Simulation summary

COOH adsorbed on Si-terminated C49-TiSi2(021) (axes a < c < b); optB88-vdW//rev-vdW-DF2 (remark: the same calculation in rev-vdW-DF2 missed its lab check); formation energy relative to H2O(g), CH4(g) and H2(g) 0.97 eV
NH2 adsorbed on the Mo(110) surface precovered with 6.2 × 10^14 Br atoms/cm², simulation cell of 1.12 nm² in the surface plane; rev-vdW-DF2 (remark: this method missed its lab check on clean surfaces); energy of formation from NH3(g) and H2(g) -1.09 eV; adsorption energy difference from the bare surface (positive if weaker) 0.15 eV
EtCp adsorbed on Ni/Si-terminated NiSi(111); rev-vdW-DF2 (remark: this method missed its lab check); energy of formation from CH4(g) and H2(g) 5.17 eV
Al(CH3)3I on Al-terminated γ-TiAl(110); rev-vdW-DF2 (remark: this method missed its lab check); formation energy ΔEf with respect to solid aluminum and gaseous CH4, HI and H2 -0.10 eV
near-interface oxygen vacancy in a-HfO2/a-InGaZnO4, d = 2.7 Å from interface 1 into a-InGaZnO4, first shell 1 Ga / 1 In / 1 Zn, EF = EV (a-InGaZnO4), μ ref. O2 molecule; hybrid DFT (HSE06) (remark: one site in one model; a lower structure may be missing; not checked against measurements); formation energy, charge state +2 -2.45 eV
Me-amd adsorbed on Co/Si-terminated CoSi(100), Me-amd: N,N'-dimethylacetamidinate; rev-vdW-DF2 (remark: this method missed its lab check); formation energy relative to CH4(g), NH3(g) and H2(g) 2.40 eV
interstitially incorporated O2 molecule in amorphous InGaZnO4 prepared by melt quenching at 270 K/ps, EF = EC, O2 gas reference, site bordering a void, molecular O2 with S = 1 for q = 0, O–In bond length 2.57 Å, other O without metal bonds; DD-PBE0 (remark: a learned potential made the glass; not checked against measurements, and a related check on crystals missed; without dispersion; one site in one model); formation energy of the defect in the 0 charge state 0.52 eV; formation energy of the defect in the -1 charge state -0.67 eV; formation energy of the defect in the -2 charge state -1.34 eV
atomic C on CO-precovered Ru(0001) (9.8 CO/nm²), simulation cell of 1.02 nm² in the surface plane; RPBE//rev-vdW-DF2 (remark: the same calculation in rev-vdW-DF2 missed its lab check on clean surfaces); energy of formation from CH4(g) and H2(g) 2.17 eV; adsorption energy difference from the bare surface (positive if weaker) 0.72 eV
CH2 adsorbed on the Ir(111) surface precovered with 3.9 × 10^14 C atoms/cm², simulation cell of 1.03 nm² in the surface plane; r2SCAN+rVV10//rev-vdW-DF2 (remark: the same calculation in rev-vdW-DF2 missed its lab check on clean surfaces; an adsorbed state may be short-lived; the search may have missed a lower arrangement of the layer); energy of formation from CH4(g) and H2(g) 0.94 eV; adsorption energy difference from the bare surface (positive if weaker) 0.30 eV
(CH3)3CNH/HfN(100) with mixed Hf/N termination; rev-vdW-DF2 (remark: this method missed its lab check; the program warned about an electronic state); formation energy relative to CH4(g), NH3(g) and H2(g) 1.28 eV
Al(N(CH3)3) adsorbed on W(110); optB88-vdW//rev-vdW-DF2 (remark: the same calculation in rev-vdW-DF2 missed its lab check); formation energy ΔEf with respect to solid aluminum and gaseous CH4, NH3 and H2 0.38 eV
Cp adsorbed on Al-terminated Al3Ta(110); rev-vdW-DF2 (remark: this method missed its lab check); energy of formation from CH4(g) and H2(g) 4.91 eV
SiH3SiH2 adsorbate on the silicon-terminated (111) face of CoSi2 already covered by 16.1 additional silicon atoms per square nanometer, simulation cell of 1.12 nm² in the surface plane; optB88-vdW//rev-vdW-DF2 (remark: the same calculation in rev-vdW-DF2 missed its lab check on clean surfaces); energy of formation from SiH4(g) and H2(g) -0.81 eV
MoHCp adsorbed on Si-terminated tetragonal MoSi2(112); optB88-vdW//rev-vdW-DF2 (remark: the same calculation in rev-vdW-DF2 missed its lab check); formation energy with Mo(s), CH4(g) and H2(g) as reference states 3.76 eV
one added water molecule (whole or as two hydroxyls) in amorphous In-Ga oxide (In:Ga = 2:1), at a site beside a void where it rests at charge 0 as two hydroxyls, with O bonded to Ga at 1.88 Å, Ga at 1.98 Å, and O bonded to In at 2.14 Å, In at 2.20 Å, Fermi level at the conduction band minimum, against water vapour; HISS (remark: a learned potential made the glass; not checked against measurements, and a related check on crystals missed; without dispersion; one site in one model); formation energy of the defect in the 0 charge state -1.42 eV
CH2OH on the Si-terminated (10-12) surface of TaSi2; rev-vdW-DF2 (remark: this method missed its lab check); formation energy relative to CH4(g), H2O(g) and H2(g) 0.62 eV